{"formula": "tetragonal Cu2Te2O5Br2", "sg": "P-4, #81", "xc": "r2SCAN+U", "hull distance [meV atom⁻¹]": 0.0, "calculated density [g/cm³]": 5.17, "formation energy with SOC [eV atom⁻¹]": -0.912}
{"formula": "cubic BaBe13 intermetallic", "sg": "Fm-3c, #226", "xc": "r2SCAN", "enthalpy of formation [eV atom⁻¹]": 0.04}
{"formula": "monoclinic RuXeF7", "sg": "P21/c, #14", "xc": "r2SCAN+rVV10", "dNN(Ru–F) [Å]": 1.83, "dNN(Xe–F) [Å]": 1.92}
{"formula": "monoclinic Zn2Ag2TeO6", "sg": "C2/m, #12", "xc": "r2SCAN", "bulk modulus divided by modulus of rigidity": 3.10, "longitudinal wave speed cL [km s⁻¹]": 4.21, "shear wave velocity [km s⁻¹]": 2.00, "average sound speed v_avg [km s⁻¹]": 2.25, "θD [K]": 279, "minimal lattice thermal conductivity (k_min) [W m⁻¹ K⁻¹]": 0.79}